DFT results

[r2SCAN] a-InGaZnO (In:Ga:Zn = 4:2:3), In atom (neighbours O at 2.09, 2.18, 2.22, 2.27 and 2.43 Å; H at 1.80 Å; nearest metal In at 3.08 Å; 1.8 Å from the defect) at an O vacancy holding two H (charge +2; as one H on metal and a hydroxyl; the missing O was bonded to 3 In; nearest metals In at 2.1 Å, In at 2.5 Å, Zn at 2.8 Å, In at 2.9 Å and Zn at 3.4 Å) (remark: not checked against measurements; a learned potential made the glass; without the cell's charged background, about 0.2 eV higher per unit of positive charge; with the core hole its sign may differ): In 1s XPS binding energy shift (initial-state approximation) referenced to the mean of all In sites in the defect-free film = 0.25 eV, initial-state In 1s core-level shift (CLS) from the same atom's binding energy in the pristine structure = 0.67 eV